Q: What does SCAN give for Ca3Hf2Se7 in I4/mmm (remark: doubtful: it includes the strain energy of another functional's geometry)?
A: The ΔH_f is -1.56 eV per atom.